{"compound": "cubic ZnS (F-43m) with In at 6.25% of the Zn positions and a dopant density of 1.6 × 10²¹ /cm³", "system": "periodic array of neutral dopants, at the undoped r2SCAN lattice, no spin-orbit coupling", "method": "DFT-r2SCAN", "remark": "not checked against measurements; its carriers are neither clearly free nor bound", "calculated mean energy of the majority-spin impurity band in the gap (above the valence band edge) [eV]": 2.57, "calculated bottom of the majority-spin impurity band in the gap (above the valence band edge) [eV]": 2.16, "calculated top of the majority-spin impurity band in the gap (above the valence band edge) [eV]": 2.63, "filling of the majority-spin impurity band in the gap [%]": 97, "share on In of the majority-spin impurity band in the gap [%]": 44, "share on In's neighbors of the majority-spin impurity band in the gap [%]": 43}
{"compound": "amorphous Ga-Zn oxide (Ga:Zn = 2:1)", "system": "Ga atom (bonded to 4 O; 3.89 Å from the defect) at interstitial H (charge -1; as H on metal; nearest metals Ga at 1.6 Å, Zn at 2.1 Å, Ga at 2.3 Å, Ga at 2.9 Å and Ga at 3.1 Å)", "method": "DFT-r2SCAN", "remark": "such values missed their lab check; a learned potential made the glass; usually not the lowest form at this charge; includes a lasting rearrangement of the glass", "quadrupole coupling C_Q of ⁷¹Ga [MHz]": 9.4, "field-gradient asymmetry η": 0.88}
{"compound": "gaseous Pd(allyl)F", "system": "name: (allyl)fluoropalladium", "method": "G0W0@ωB97X-D3(BJ)//ωB97X-D3(BJ)", "remark": "not checked against measurements", "binding energy of occupied level 1 (counted from the highest, with levels of like energy grouped) [eV]": 9.3, "binding energy of occupied level 2 (counted from the highest, with levels of like energy grouped) [eV]": 9.7, "binding energy of occupied level 3 (counted from the highest, with levels of like energy grouped) [eV]": 10.3, "binding energy of occupied level 4 (counted from the highest, with levels of like energy grouped) [eV]": 10.4, "binding energy of occupied level 5 (counted from the highest, with levels of like energy grouped) [eV]": 11.0, "binding energy of occupied level 6 (counted from the highest, with levels of like energy grouped) [eV]": 12.0}
{"compound": "a-Al₂O₃ on a-InGaZnO₄", "system": "added S atom (bonded to 1 Ga at 2.25 Å and 3 In at 2.55 to 2.77 Å; 1.6 Å into the amorphous InGaZnO4 from the interface) at an O vacancy with added S (charge 0; 1.6 Å into the amorphous InGaZnO4 from the interface) in a stack", "method": "PBEsol ΔSCF on HSE06 geometries", "remark": "atoms' shifts narrowly missed their lab check; one small model of the interface", "core-level S 2p3/2 binding energy (from the valence band maximum of amorphous InGaZnO4, calibrated to one measured line) [eV]": 160.06}
{"compound": "α-alumina", "space_group": "R3̄c, rhombohedral", "system": "yttrium–zirconium defect pair (YAl–ZrAl), in its lowest form at each charge", "method": "DFT-r2SCAN", "remark": "the supercell may bias an open shell's anisotropy; not checked against measurements", "slope of the formation energy with tensile biaxial strain in the (001) plane (charge 0) [meV/%]": -814, "slope of the formation energy with tensile strain under uniaxial stress along [100] (charge 0) [meV/%]": -287}
{"compound": "amorphous In₂O₃ (a-In₂O₃)", "system": "In atom (bonded to 4 O and 1 H; to 5 O without the defect; 2.39 Å from the defect) at an O vacancy holding two H (charge +2; as one H on metal and a hydroxyl; the missing O was bonded to 4 In; nearest metals In at 2.0 Å, In at 2.3 Å, In at 2.4 Å, In at 2.9 Å and In at 4.0 Å)", "method": "HSE06 on r²SCAN geometries", "remark": "such values missed their lab check, which had only other elements; a learned potential made the glass", "quadrupole coupling C_Q of ¹¹⁵In [MHz]": -190}
{"compound": "Si(100)-(2×1) surface with all dimers doubly occupied by F (one per dimer atom)", "system": "one impact of a neutral 25 eV F atom, incident along the normal, on a line that passes 1.31 Å from Si 2.5 Å below the top and 0.63 Å from Si 3.9 Å below the top, slab at 0 K, depths below the host's highest atom, negative above it", "method": "r²SCAN molecular dynamics", "remark": "one trajectory, not a mean", "kinetic energy of the slab (at 542.8 fs) [eV]": 2.51}
{"compound": "zircon-type hafnium silicate", "system": "phosphorus–hydrogen defect pair (P_Si–Hᵢ), charge -1, spin 1/2, about C1 symmetry, nucleus: P with 1 H at 1.40 Å and 4 O at 1.69 to 1.78 Å, part of the defect and with the most spin", "method": "DFT-HSE06", "remark": "this charge is never the stable one", "net spin on the atom (in its Voronoi cell) [electrons]": 0.441, "net s spin on the atom (in its PAW sphere) [electrons]": 0.106, "net p spin on the atom (in its PAW sphere) [electrons]": 0.169, "net d spin on the atom (in its PAW sphere) [electrons]": 0.048}